First-principles data

crystal; symmetry; case; functional; remark; result; experimental value
rutile stannic oxide; P4_2/mnm; -; WC; doubtful: the gap is so narrow that the bands may be inverted; harmonic average of the effective mass of holes over crystal directions 1.455 mₑ; -
strontium hafnium ruthenium oxide (Sr2HfRuO6); C2/m; -; LAK; -; magnetic moment 0.20 μ_B/atom; -
aluminum bismuth oxide (AlBiO3); R-3; -; MACE-MPA-0+D3(BJ) (machine-learned potential); -; V/N 13.9 A^3/atom; -
Al4PN3; P-43m; -; PET-OMat-S (machine-learned potential); -; "G_Hill 82.12 GPa; aggregate Young's modulus Y (VRH) 209.3 GPa; stiffness matrix element C11 225.4 GPa; stiffness matrix element C12 119.3 GPa; stiffness matrix element C44 110.1 GPa; Poisson's ratio from the Hill-averaged bulk and shear moduli 0.274"; -
HfO2; P42/nmc; -; PBEsol; -; "mass density 10.80 g cm⁻³; a 3.552 Å; c lattice constant 5.131 Å"; HfO2 (tetragonal, P42/nmc): density = 10.01 g/cm³ (high-temperature phase)
sodium lithium niobium oxide (NaLiNb2O6); R3; +4.5% [0001]/[11-20] shear strain; HSE06@PBE; -; computed band gap 5.96 eV; -
pyrite-type nickel diselenide; -; with the lattice vectors of CuSe2; LDA; -; DOS within ~0.4 eV of E_F 0.668 states/eV per atom; -
potassium barium tin oxide (K2BaSnO4); C2/m; -; PBEsol; -; V/N 17.1 A^3/atom; -
KAgBr2; P-3m1; -; LDA; without LO-TO splitting; maximum zone-center phonon frequency (no LO-TO splitting) 165 cm⁻¹; -
YMn2GeC; Cmcm; spins ferromagnetic; r²SCAN; -; magnetic moment 0.72 μ_B/atom; -
stumpflite (PtSb); -; -; WC; -; DOS within ~0.2 eV of E_F 0.479 states/eV per atom; -
CrTiCN; R3m; on the lattice of VTiCN; AM05; -; magnetic moment 0.33 μ_B/atom; -
iron(II) telluride; Fm-3m; -; WC; not the ground state; computed band gap 0.00 eV; -
lanthanum cobalt bromide (La3CoBr3); Pm-3m; -; PET-OMat-S (machine-learned potential); -; V/N 31.3 A^3/atom; -
NiAs-type PtBi; P63/mmc; -; PBE; doubtful: it includes the strain energy of another functional's geometry; formation energy per atom -0.26 eV atom⁻¹; -
Al3NSb2; P3m1; ε_biax = -3.6% in the (0001) plane; PBE; -; ε_⊥ (normal to the (0001) plane) 2.525 %; -
ZrHf2CAs; R3m; -; WC; -; computed band gap 0.00 eV; -
SrRuO3; I4/mcm; +2% uniaxial strain along [110]; PBE; -; "a 5.607 Å; c lattice constant 7.990 Å; mass density 6.259 g cm⁻³; nearest-neighbor distance averaged over all atoms 2.118 Å; shortest O–neighbor distance in the first coordination shell 1.993 Å; largest O–ligand distance in the first coordination shell 2.035 Å"; unstrained SrRuO3 (orthorhombic perovskite, Pnma): density = 6518 kg/m³
zirconium silicon telluride; P4/nmm; -; r2SCAN+rVV10; -; DOS within ~0.2 eV of E_F 0.223 states/eV per atom; -
chromium manganese phosphide (Cr2MnP3); P-3m1; with the lattice vectors of Cr2MnAs3; SCAN; -; magnetic moment 1.50 μ_B/atom; -
Fe-Pt-Ni compound Fe2PtNi5; Pmmm; ε_biax = -3.6% in the (100) plane; PBEsol; -; "largest Fe–ligand distance in the first coordination shell 2.590 Å; ε_⊥ (normal to the (100) plane) 3.970 %"; -
sodium copper manganese oxide (NaCuMnO2); Pnma; -; r²SCAN; -; maximum local spin moment 3.940 Bohr magnetons; -
tetragonal diplatinum silicide; -; ε_biax = -1% in the (001) plane; PET-OMAD-S (machine-learned potential); -; lowest zone-center optical phonon frequency (negative if imaginary) 148.8 cm⁻¹; -
LiCuS; F-43m; -; PBEsol+D3(BJ); -; "harmonic average of the effective mass of holes over crystal directions 0.443 mₑ; G_Hill 47.46 GPa; aggregate Young's modulus Y (VRH) 119.7 GPa; stiffness matrix element C11 137.6 GPa; stiffness matrix element C12 56.65 GPa"; -